First-principles data

We ran hybrid DFT (HSE06) on LaB2O4Br (space group P-1, No. 2) and found that its calculated least direct gap is 5.50 eV and its calculated band gap with spin-orbit coupling is 5.42 eV. We ran DFT (r2SCAN) on Cu7S4 (space group Pnma, No. 62) and found that its mean Bader charge (Cu) is 0.48 e and its mean Bader charge (S) is -0.85 e.